Calculated properties

Calculations on polar orthorhombic (Pca21) ZrO2 with La on 12.5% of the cation sites and F on 6.25% of the anion sites (stress-free, one quasi-random Zr28La4O60F4 cell) with hybrid DFT (HSE06) (remark: not checked against measurements) yield a mean optical permittivity of 4.47.

Calculations on Pca2₁ HfO$_2$ with 18.8% Ti on the cation sites (zero pressure, one Hf$_{26}$Ti$_6$O$_{64}$ SQS) with r²SCAN+rVV10 (remark: not checked against measurements) yield a mean optical permittivity of 5.13.